DFT results

| Crystal | Symmetry | Case | Functional | Remark | Zr-91 spin-dipolar hyperfine constant A_dip (A∥ = A_iso + 2A_dip) [MHz] |
|---|---|---|---|---|---|
| monoclinic zirconia | #14 | H interstitial adjacent to N at the O position, charge -1, spin 1/2, on the O site with 3 Zr at a mean 2.09 Å, about C1 symmetry, nucleus: Zr with 7 O at 2.05 to 2.30 Å, 5.77 Å from the atom with the most spin | PBEsol on HSE06 geometries | hardly checked against measurements for such a metal; this charge is never the stable one; the orbital term is left out, and may be large; the isotropic part lacks core polarization | 0.62 |
| HfZrO4 | Pc | Sb on Hf's site, polar orthorhombic phase, Hf and Zr in alternate (001) planes, charge -2, spin 1/2, about C1 symmetry, nucleus: Zr with 7 O at 2.13 to 2.35 Å, with the most spin | PBEsol on HSE06 geometries | hardly checked against measurements for such a metal; this charge is never the stable one; a lower, rearranged state exists; the orbital term is left out, and may be large; the isotropic part lacks core polarization | -7.99 |
| zircon (ZrSiO4) | - | O vacancy defect, charge -1, spin 1/2, about Cs symmetry, nucleus: Zr with 7 O at 2.11 to 2.29 Å, 3.56 Å from the atom with the most spin | HSE06 | hardly checked against measurements for such a metal; the orbital term is left out, and may be large; the isotropic part lacks core polarization | 0.65 |